{"formula": "a shorted capacitor of tetragonal (P4mm) PbTiO3 (001) on SrO-ended SrRuO3(001) and under Ag(001)", "case": "17 cation planes thick, ending in TiO2, cubic perovskite SrRuO3 and fcc Ag strained to fit the film, abrupt single-domain model, polarized away from the top interface, reached by spontaneous reversal from the opposite polarity", "xc": "r2SCAN+rVV10", "remark": "not checked against measurements; the top electrode is strained by up to 5.0%; sensitive to the k-mesh; carriers spilled into the film in r2SCAN+rVV10, so barriers and fields reflect a pinned band edge, not the interface", "D (mid-film) [μC/cm²]": 65.4}